GaAl3P2As2 [No. 38], neutral P on the Ga site, 32-atom cell; SOGGA; net spin magnetic moment per cell: 0.011 μB; largest on-site spin moment: 0.001 μB
Y2VAsO8 [No. 82]; SCAN; calculated energy band gap: 3.38 eV
Zr2Co2Au [No. 127], (101) surface plane, 10.3 Å film; EV93; mean density of states in a window of roughly ±0.2 eV centred on E_F: 0.816 states/eV per atom
TaRuCu [No. 107], Pt substitutional on Ru, 1 in 9; MACE-MPA-0 (machine-learned potential); substitution energy: -0.75 eV